Simulation summary

Within HSE06 ΔSCF on r2SCAN+rVV10 geometries, a surface Hf atom (bonded to 6 O, and to Cl of the adsorbate; 1.1 Å below the adsorbate-free surface's top heavy atom) beside intact adsorbed AlCl3 on hydroxylated monoclinic HfO2(001) surface (7.6 bridging OH/nm²) (at a coverage of 0.95/nm²) (remark: its lab check passed, but had no case like this; at best metastable, as a reacted form is lower; less sure for a transition metal in a compound) is found to have a hafnium 4f7/2 core-electron binding energy shift (ΔCEBE) from the same level in the substrate of 0.45 eV.